First-principles data

| Compound | Case | Functional | Largest ∠Br–Ge–I [°] |
|---|---|---|---|
| gaseous GeBr3I⁻ | doublet, anion of: tribromoiodogermane | ωB97X-D3(BJ) | 135 |